Ba- and Nb-codoped o-Hf0.5Zr0.5O2 (Pca2₁), Ba at 6.25% and Nb at 12.5% of the cation sublattice, fully relaxed, single Hf13Zr13Nb4Ba2O64 SQS by r2SCAN+rVV10 => average Bader charge per Nb atom 2.87 e, average Bader charge per Hf atom 2.72 e, average Bader charge per Zr atom 2.68 e, average Bader charge per Ba atom 1.53 e, average Bader charge per O atom -1.32 e